Simulation summary

trigonal MoCoNi (space group P3m1) was studied in rev-vdW-DF2+SOC, where its near-Fermi-level density of states (DOS, window half-width ≈ 0.2 eV) equals 1.153 states/eV per atom, its largest single-site spin moment (m_max) equals 0.754 μ_B and its maximum absolute local orbital moment equals 0.048 μ_B.

A (100) thin film of V3Rh7 (about 13 Å thick ({110} on the underlying cubic axes)) was studied in r2SCAN, where its near-Fermi-level density of states (DOS, window half-width ≈ 0.2 eV) equals 0.846 states/eV per atom.

Within LDA, tetragonal TiW4 (space group I4/m) is found to have a near-Fermi-level density of states (DOS, window half-width ≈ 0.2 eV) of 0.564 states/eV per atom.

orthorhombic Y3Pd (space group Pnma) was studied in mBEEF (remark: doubtful: it includes the strain energy of another functional's geometry), where its formation energy per atom equals -0.53 eV per atom.

A (10-10) film of Sc3RuPt2 (about 12 Å thick ({211} on the underlying cubic axes), with Ir for the outermost Pt) was studied in PBEsol, where its vacuum work function equals 3.66 eV.

Within HSE06+D3, monoclinic Hf3S3Se2Te (space group Cm) is found to have an a of 14.42 Å, a unit-cell parameter b of 3.713 Å, a c lattice constant of 8.922 Å, a D_calc of 6.692 g/cc, an average nearest-neighbor distance of 2.587 Å and a ∠(a, c) of the conventional cell of 107.6 degrees.

the (110) tetragonal ZrAu surface (space group P4/mmm) (10.7 Å film) was studied in LDA+SOC (remark: doubtful: it includes the strain energy of another functional's geometry), where its surface formation energy equals 1.68 J/m^2.

When TeO2 (P41212) is measured, the optical gap is 3.75 eV (α). Within TM, paratellurite (TeO2) is found to have a calculated energy band gap of 2.97 eV.

Within HSE06, a neutral In vacancy (site 2 of 3) in In3Ga3As4Sb2 (space group Pmm2) (24-atom cell) is found to have a calculated width of the largest electronic gap close to EF of 0.224 eV and a calculated electronic gap between occupied and empty levels of 0.000 eV.

the (110) orthorhombic Sr2PdCuAs4 surface (space group Amm2) (7.9 Å film) was studied in PET-OMAD-S (machine-learned potential), where its surface formation energy equals 0.72 J/m^2.

Within r2SCAN, a neutral B-on-Mn antisite in rhombohedral SrB2MnO6 (space group R-3) (40-atom cell, from the pure elements) is found to have a defect formation energy of 3.10 eV.

Within SCAN, the neutral Li vacancy in tetragonal Na2LiTaS4 (space group P-42m) (32-atom cell) is found to have a M_tot per cell of 1 μ_B and a largest single-site spin moment (m_max) of 0.138 μ_B.

A neutral Au-on-Ag antisite in hexagonal La3Au2Ag3 (space group P-62m) (24-atom cell) was studied in PBEsol, where its near-Fermi-level density of states (DOS, window half-width ≈ 0.4 eV) equals 0.730 states/eV per atom.

Within PET-MAD-S 1.6 (machine-learned potential), Ga substituting for Al (next to 11 Mo and 1 Nb) in NbMo11Al4 (space group Amm2) (1 in 8) is found to have a substitution energy of 0.18 eV.

Within r²SCAN+rVV10, a Fe atom occupying a Pt lattice site (site 2 of 2) in tetragonal Pt3AuZn4 (space group P4/mmm) (1 in 12) is found to have a near-Fermi-level density of states (DOS, window half-width ≈ 0.4 eV) of 0.272 states/eV per atom, a spin polarisation of the electronic states near the Fermi level of -12.78 %, a M_tot per cell of 2.351 μ_B and a largest single-site spin moment (m_max) of 2.735 μ_B.

PbCd3Se4 (space group I-42m) was studied in MACE-MPA-0 (machine-learned potential), where its elastic constant C44 equals 5.47 GPa, its Poisson's ratio (Hill) equals 0.422, its longitudinal wave speed cL in a polycrystal equals 2.772 km/s, its transverse elastic wave velocity in the polycrystal equals 1.018 km/s and its ΘD (elastic) equals 107.4 K.

The neutral Sn vacancy in tetragonal Pt5SnP (space group P4/mmm) (28-atom cell) was studied in r²SCAN+SOC, where its near-Fermi-level density of states (DOS, window half-width ≈ 0.4 eV) equals 0.274 states/eV per atom.

Within PBEsol+DMFT, Fe2PdB2 (space group P4/mbm) is found to have a largest persistent d-electron local moment in the paramagnet of 1.315 μ_B, a maximum equal-time d-shell moment of 2.123 μ_B and a quasiparticle mass enhancement factor m*/mb of 2.991.

Within LAK, tetragonal Ta3MoW2Al2 (space group I4mm) is found to have a near-Fermi-level density of states (DOS, window half-width ≈ 0.4 eV) of 0.578 states/eV per atom.

orthorhombic Cu3Pt2Ag4 (space group Fmm2) was studied in MACE-MPA-0 (machine-learned potential), where its transverse elastic wave velocity in the polycrystal equals 1.747 km/s and its ΘD (elastic) equals 234.4 K.

the (100) orthorhombic Cd4ZnS5 surface (space group Imm2) (6.1 Å film) was studied in SG4, where its electron affinity equals 3.87 eV.

Within r2SCAN, a Cu atom occupying a Ga lattice site in chalcopyrite AgGaS2 (1 in 8) is found to have an a of 5.721 Å, a c lattice constant of 10.43 Å, a ⟨dNN⟩ (dopant site, 4-fold coordination) of 2.263 Å and a volume change per atom of -0.883 %.

In substituting for Mg in MgZnS2 (space group P-4m2) (1 in 8) was studied in LDA (remark: doubtful: it includes the strain energy of another functional's geometry), where its substitution energy equals 3.07 eV.

A neutral Al-on-Zn antisite (next to 2 Al, 2 Mo and 6 Zn) in trigonal Mo2Zn9Al3 (space group P-3m1) (42-atom cell) was studied in PBEsol, where its near-Fermi-level density of states (DOS, window half-width ≈ 0.4 eV) equals 0.290 states/eV per atom.